Simulation summary

PW91 run on Ag2CuSn (space group Pmm2), +2% uniaxial strain along [010], other dimensions held finished: density of states within about 0.2 eV of the Fermi level = 0.267 states/eV per atom